{"compound": "Na2CdOTe", "space_group": "No. 123", "method": "r2SCAN", "Vzz(Na) [×10²¹ V/m²]": -2.45, "Na quadrupolar asymmetry parameter ηQ": 0.12, "Na quadrupolar coupling constant CQ (absolute value) [MHz]": 6.17, "max. NQR freq. (Na) [MHz]": 3.09, "Vzz(Cd) [×10²¹ V/m²]": -17.1, "Cd quadrupolar asymmetry parameter ηQ": 0.00}
{"compound": "Y6GaAs2Se3", "space_group": "No. 12", "method": "r2SCAN", "formation energy from the elements [eV per atom]": -1.79}
{"compound": "Au4Si", "space_group": "I-42m", "method": "r2SCAN", "shear modulus G [GPa]": 27.0, "Young's modulus [GPa]": 75.6, "ν": 0.40, "mass density [g/cc]": 15, "bulk modulus under hydrostatic loading [GPa]": 114, "elastic anisotropy index Aᵁ": 1.9}
{"compound": "K3Na2SnAs3", "space_group": "No. 64", "method": "HSE06", "theoretical smallest direct band-gap energy Eg,dir [eV]": 1.37, "theoretical fundamental gap including spin–orbit effects [eV]": 1.31, "theoretical lowest direct bandgap including spin-orbit interaction [eV]": 1.31}
{"compound": "La6NiRhIr2", "space_group": "No. 146", "method": "r2SCAN", "average Bader volume of La [Å3]": 28.2, "average Bader volume of Ni [Å3]": 26.5, "average Bader volume of Rh [Å3]": 31.0, "average Bader volume of Ir [Å3]": 33.9}
{"compound": "ScAlSi", "space_group": "Cmcm", "method": "r2SCAN", "Vzz(Sc) [×10²¹ V/m²]": 0.36, "Sc quadrupolar asymmetry parameter ηQ": 0.35, "Sc quadrupolar coupling constant CQ (absolute value) [MHz]": 1.92, "max. NQR freq. (Sc) [MHz]": 0.406, "Vzz(Al) [×10²¹ V/m²]": -1.36, "Al quadrupolar asymmetry parameter ηQ": 0.36}
{"compound": "Li2Co3MnO8", "space_group": "C2/m", "method": "HSE06", "theoretical band-gap energy [eV]": 2.36}
{"compound": "VTe3", "space_group": "P21/m", "method": "r2SCAN+rVV10", "largest spin magnetic moment in an atom-centered sphere [μ_B]": 1.79}
{"compound": "TaNb2Mo", "space_group": "No. 216", "method": "r2SCAN", "electronic density of states at the Fermi level N(EF) [per eV per atom]": 1.07}
{"compound": "Mg2InSn2", "space_group": "No. 127", "method": "r2SCAN", "interband ε2 at 3 eV": 14, "interband ε2 at 5 eV": 2.8}
{"compound": "K2LiCoF6", "space_group": "No. 71", "method": "r2SCAN+U", "volume [Å³/atom]": 12.5}
{"compound": "RbPrS2", "space_group": "No. 166", "method": "r2SCAN+rVV10", "Rb 4p orbital occupancy per atom": 6.0, "occupied Rb 4p band center relative to the valence band maximum [eV]": -9.88, "Pr 5d orbital occupancy per atom": 1.8, "S 3p orbital occupancy per atom": 4.9, "occupied S 3p band center relative to the valence band maximum [eV]": -1.16}
{"compound": "Ba2Sr2La2Cu6O13", "space_group": "Fmm2", "method": "r2SCAN shifted to the HSE06 gap", "theoretical offset of the absorption onset above the band gap [eV]": 0.03, "E_onset (direct absorption, α = 10/μm) [eV]": 2.85, "direct-transition absorption coefficient α(589 nm) [per μm]": 0.00, "maximum theoretical PV efficiency for a 0.5-micrometer-thick absorber (direct absorption only) [%]": 13.2}
{"compound": "YCoFeO5", "space_group": "P21/c", "method": "r2SCAN+U", "hole effective mass at 9° from the normal to the ab plane [m0]": 0.82, "m* of holes at 9° from the a-axis [m0]": 1.2, "hole effective mass along b [m0]": 10}
{"compound": "Ca8Pd2Al", "space_group": "No. 12", "method": "r2SCAN", "Drude plasma energy ħΩ_p [eV]": 2.49, "rms electron group velocity at EF [×10⁵ m/s]": 3.63, "ρ0 × λ [×10⁻¹⁶ Ω m²]": 30.7, "lowest free-carrier plasma energy [eV]": 2.35, "largest principal value of ωp [eV]": 2.70, "electrical resistivity times electron mean free path (ρ·λ) for transport along the best axis [×10⁻¹⁶ Ω m²]": 26.9}
{"compound": "ThGaAl", "space_group": "P-6m2", "method": "r2SCAN", "L* value": 79, "a* (CIELAB colour)": 4, "CIELAB b* (+ yellow, − blue)": 1, "chroma C*": 4}
{"compound": "NdCoC2", "space_group": "No. 9", "method": "r2SCAN", "Nd 5d orbital occupancy per atom": 2.0, "EF-referenced center of mass of the occupied Nd 5d partial DOS [eV]": -3.62, "Co 3d orbital occupancy per atom": 7.8, "EF-referenced center of mass of the occupied Co 3d partial DOS [eV]": -1.74, "C 2p orbital occupancy per atom": 3.2, "EF-referenced center of mass of the occupied C 2p partial DOS [eV]": -5.05}
{"compound": "HgIn", "space_group": "R-3m", "method": "r2SCAN", "Hg 5d orbital occupancy per atom": 9.9, "EF-referenced center of mass of the occupied Hg 5d partial DOS [eV]": -7.57, "In 5s orbital occupancy per atom": 1.6, "EF-referenced center of mass of the occupied In 5s partial DOS [eV]": -4.82, "In 5p orbital occupancy per atom": 2.1, "EF-referenced center of mass of the occupied In 5p partial DOS [eV]": -3.37}
{"compound": "CePd6Cd", "space_group": "No. 123", "method": "r2SCAN", "bulk resistivity times mean free path along the axis where the product is largest [×10⁻¹⁶ Ω m²]": 31.3}
{"compound": "CuZn3O(PO4)2", "space_group": "No. 12", "method": "r2SCAN shifted to the HSE06 gap", "E_onset (direct absorption, α = 1/μm) [eV]": 3.58, "theoretical offset of the absorption onset above the band gap [eV]": 0.08, "E_onset (direct absorption, α = 10/μm) [eV]": 4.16, "direct-transition absorption coefficient α(589 nm) [per μm]": 0.00, "maximum theoretical PV efficiency for a 0.5-micrometer-thick absorber (direct absorption only) [%]": 0.6}
{"compound": "Ir3Te4Se2", "space_group": "No. 12", "method": "r2SCAN", "Ir 5d orbital occupancy per atom": 7.9, "EF-referenced center of mass of the occupied Ir 5d partial DOS [eV]": -3.31, "Te 5s orbital occupancy per atom": 1.8, "EF-referenced center of mass of the occupied Te 5s partial DOS [eV]": -12.35, "Te 5p orbital occupancy per atom": 3.9, "EF-referenced center of mass of the occupied Te 5p partial DOS [eV]": -4.33}
{"compound": "LaCoS3", "space_group": "No. 62", "method": "r2SCAN", "Pugh ratio (K/G)": 1.92, "longitudinal wave velocity [km/s]": 5.61, "transverse elastic wave velocity vt [km/s]": 3.11, "average elastic wave velocity vm [km/s]": 3.47, "TD [K]": 390, "glass limit of κ_lat [W/(m·K)]": 0.94}
{"compound": "Ba2AgAu6Bi", "space_group": "No. 12", "method": "r2SCAN", "theoretical band-gap energy [eV]": 0.00}
{"compound": "RaPtCm2O5", "space_group": "No. 127", "method": "r2SCAN", "average Bader volume of Ra [Å3]": 25.1, "average Bader volume of Pt [Å3]": 18.4, "Bader basin volume averaged over Cm sites [Å3]": 16.2, "average Bader volume of O [Å3]": 12.1}
{"compound": "KMo2O6F", "space_group": "No. 15", "method": "r2SCAN + SOC", "valence-band spin splitting [meV]": 0.00, "valence-band spin-splitting coefficient α [eV Å]": 0.00, "conduction-electron spin splitting [meV]": 0.00, "coefficient α of the linear-in-k spin splitting in the conduction band [eV Å]": 0.00}
{"compound": "Pd3Pt5", "space_group": "R-3m", "method": "r2SCAN", "total magnetic moment per atom [Bohr magnetons per atom]": 0.07}
{"compound": "Sc4MgPd5", "space_group": "No. 123", "method": "r2SCAN", "single-crystal elastic constant C11 [GPa]": 159, "single-crystal elastic constant C12 [GPa]": 97.8, "single-crystal elastic constant C13 [GPa]": 91.9, "single-crystal elastic constant C33 [GPa]": 165, "single-crystal elastic constant C44 [GPa]": 44.7, "single-crystal elastic constant C66 [GPa]": 50.1}
{"compound": "Mg8AgAl2", "space_group": "No. 71", "method": "r2SCAN", "reflectance at a wavelength of 450 nm [%]": 83, "reflectance at a wavelength of 550 nm [%]": 80, "reflectance at a wavelength of 633 nm [%]": 79, "reflectance at a wavelength of 650 nm [%]": 79}
{"compound": "Ba8Sn2P", "space_group": "No. 12", "method": "r2SCAN", "Ba 5p orbital occupancy per atom": 6.0, "EF-referenced center of mass of the occupied Ba 5p partial DOS [eV]": -14.44, "Sn 5s orbital occupancy per atom": 1.7, "EF-referenced center of mass of the occupied Sn 5s partial DOS [eV]": -6.52, "Sn 5p orbital occupancy per atom": 4.3, "EF-referenced center of mass of the occupied Sn 5p partial DOS [eV]": -1.17}
{"compound": "SrTiF5", "space_group": "No. 14", "method": "HSE06", "theoretical smallest direct band-gap energy Eg,dir [eV]": 3.31}
{"compound": "KTl5Br6", "space_group": "No. 12", "method": "r2SCAN+rVV10", "average electron effective mass [m0]": 0.40}
{"compound": "Zr10Sn7", "space_group": "No. 162", "method": "r2SCAN", "average Zr Bader charge [e]": 1.12, "average Sn Bader charge [e]": -1.60}